## Re diffusion along the Σ7 (21-30)[0001] symmetric tilt grain boundary in hcp Ru
RPBE results
remark: the same calculation in r2SCAN missed its lab check
energy of the substitutional Re above the most stable state of Re there: 0.00 eV
energy of the pair of substitutional Re and a vacancy on Ru sites above the most stable state of Re there: 1.14 eV
energy of the Re interstitial or interstitialcy above the most stable state of Re there: 1.25 eV